Computed values

According to mTASK, CdTiTeO₆ in No. 149 (remark: doubtful) has a directionally averaged hole effective mass (harmonic mean) of 1.728 m_e.
At the HSE06 level, Mg2ZrTiN4 in P2/m shows an average distance between Mg and its 6 nearest neighbours of 2.245 angstrom.
At the MACE-MPA-0 (machine-learned potential) level, LaCuGe2Si in I4mm shows a lowest optical phonon frequency at Γ (imaginary shown as negative) of 81.59 cm-1.
At the GW (G0W0@r²SCAN) level, Rb₄Li₂BiSb in No. 38 (+1.5% uniaxial strain along [001]) shows a computed E_gap of 1.3 eV.
At the r2SCAN level, AuAlO₂ in No. 33 (remark: without LO-TO splitting) shows a maximum zone-center phonon frequency (no LO-TO splitting) of 901 cm-1.
According to vdW-DF2, GaAl₂BN₄ in No. 121 has an enthalpy of formation of -1.0 eV per atom.
According to PET-OMAD-S (machine-learned potential), Pb2MgSnS4 in P2/m has a Hill-averaged shear modulus G_H of 30.46 GPa, a Young's modulus E in the Hill approximation of 78.05 GPa, a VRH Poisson's ratio of 0.281, a longitudinal sound velocity v_l (polycrystalline) of 4.030 km s⁻¹, a polycrystalline transverse sound velocity of 2.223 km s⁻¹ and an elastic Debye temperature θ_D of 259.0 K.
According to HSE06, bixbyite In2O3 in Ia-3 (+3% biaxial strain in the (111) plane, other dimensions held) has a computed E_gap of 2.2 eV. Measurements on unstrained In2O3 (cubic, Ia-3) find a band gap of 2.8 eV (direct).
According to HSE06, La₂Zn₃NiAl₂ in No. 156 has a computed E_gap of 0.0 eV.
At the Stillinger-Weber (force field) level, Cd₅HgS₄Se₂ in No. 156 shows a lowest optical phonon frequency at Γ (imaginary shown as negative) of 35.73 cm-1.
At the PBEsol level, ordered MgSe₀.₇₅S₀.₂₅ in No. 186 shows an average κ_L at 300 K of 8.914 W/m-K, a lattice contribution to the thermal conductivity normal to the c axis at 300 K of 8.342 W/m-K, a κ_L,c(300 K) of 10.06 W/m-K and an isotropic average of the lattice thermal conductivity tensor at 300 K in the absence of isotopic disorder of 9.293 W/m-K.
At the HSE06 level, NaBeSb in No. 194 shows a computed E_gap of 1.5 eV.
According to r2SCAN, Cu2Hg2In2TeS5 in P1 (remark: without LO-TO splitting) has a maximum zone-center phonon frequency (no LO-TO splitting) of 313 cm-1.
At the PBEsol+SOC level, Mg3Al in Fm-3m shows a computed E_gap of 0.0 eV.
At the rVV10 level, SiTe2 in Ibam (+1.5% biaxial strain in the (001) plane, other dimensions held) shows a ΔE vs. the undeformed cell of 1.333 meV per atom and an average in-plane stress (σ_xx + σ_yy)/2 (tensile > 0) of 0.414 GPa.
According to r2SCAN, triclinic Mg₂V₂O₇ (+1.6% uniaxial strain along [100], other dimensions held) (remark: without LO-TO splitting) has a maximum zone-center phonon frequency (no LO-TO splitting) of 1033 cm-1.